Computed values

* tetragonal Ta3Mo5 (I4mm, tetragonal), neutral missing Ta atom (next to 8 Mo and 6 Ta), 32-atom cell, Mo-rich: r2SCAN formation energy E_f 4.13 eV
* tetragonal SrAu2Zn2 (I4/mmm, tetragonal), Cd substituting for Zn, 10% Cd: LDA D(E) averaged from about 0.4 eV below to about 0.4 eV above EF 0.402 states/eV per atom
* RuPdZnGa (F-43m): HSE06 calculated energy gap 0.00 eV
* tetragonal Ti2Mn2Ir2AlGe (P-4m2, tetragonal), neutral missing Ge atom, 32-atom cell: r2SCAN average outward displacement of the defect's nearest neighbors -0.106 Å, maximum change in position of a host atom 0.162 Å
* rock-salt DyS(1 1 0), 3.9 Å film: r2SCAN (remark: not the ground state) net magnetization 2.21 μ_B/atom
* monoclinic ScO2(0 1 0) (C2/m, monoclinic), 10.1 Å film: r2SCAN+D3(BJ) calculated smallest direct gap 3.372 eV
* YGaAl6N8 (P-42m), neutral N vacancy (next to 3 Al and 1 Ga), 32-atom cell: OFR2 (remark: doubtful: the moment doesn't fit the electron count, so bands are partly filled on this k-mesh) M_tot per cell 0.787 μ_B, highest spin magnetic moment among all atomic sites 0.074 μ_B
* BaPdTe, thin film exposing the (110) face, about 11 Å thick (on the ordered crystal's own axes): PBEsol a-axis length 6.494 Å, b-axis lattice constant 16.11 Å, average distance from each atom to its closest neighbor 2.840 Å, vertical height h between the lowest and highest atoms 10.08 Å